TiTaCo2Si2 in Amm2 by MS1 → volume 12.9 Å³ per atom
NiW3B4 (nickel tungsten boride) in Cm, monoclinic, [100], [010] shear strain component = +5.4% by DFT-HSE06 (remark: without LO-TO splitting) → top optical phonon 794 cm⁻¹
AgCu2I4 (silver copper iodide) in P-42m, tetragonal, biaxially strained by +2.4% in the (001) plane, cell otherwise fixed by GFN1-xTB (tight binding) (remark: without LO-TO splitting) → top optical phonon 182 cm⁻¹
stannite Ag2CoSnS4, ε_biax = -1.6% in the (100) plane by DFT-PBEsol → net moment 0.00 μB per atom
As2OSeS in P1, -0.8% biaxial strain in the (010) plane by rVV10 → volume 21.8 Å³ per atom
MoNb2AlC2 in P3m1 by DFT-PBEsol → elastic constant C33 368.2 GPa, elastic constant C44 156.1 GPa, Poisson's ratio (Hill average) 0.238, longitudinal speed of sound in a polycrystal 7.556 km/s, transverse speed of sound in a polycrystal 4.429 km/s, elastic Debye temperature 624.1 K
ordered Cs0.5Rb0.5BrF in I4mm, tetragonal by r2SCAN+D4 → mean electronic relative permittivity 2.736, long-wavelength refractive index (mean over directions) 1.654, birefringence (extraordinary less ordinary index) 0.400
intermetallic TaVNi6 in Cmmm, orthorhombic by optB88-vdW → calculated band gap 0.00 eV